Calculated properties

[r²SCAN] Bi4Se3O4 in Amm2 (remark: doubtful): m_h* (harmonic average over directions) = 0.460 m_0
[optB88-vdW] (110)-oriented Nb3V surface in Fm-3m, 9.1 Å thick layer: DOS near E_F (about ±0.2 eV) = 1.437 states/eV per atom